DFT results

With r2SCAN meta-GGA, we obtain for V4InGaN2 (P-6m2) a mean atoms-in-molecules (AIM) charge on V of 1.21 e, a mean atoms-in-molecules (AIM) charge on In of -0.56 e, a mean atoms-in-molecules (AIM) charge on Ga of -0.72 e and a mean atoms-in-molecules (AIM) charge on N of -1.77 e.
Calculations on monoclinic SrIn(PO4)2 (C2/m, No. 12) with r2SCAN meta-GGA yield a mean atoms-in-molecules (AIM) charge on Sr of 1.73 e, a mean atoms-in-molecules (AIM) charge on In of 2.13 e, a mean atoms-in-molecules (AIM) charge on P of 3.88 e and a mean atoms-in-molecules (AIM) charge on O of -1.45 e.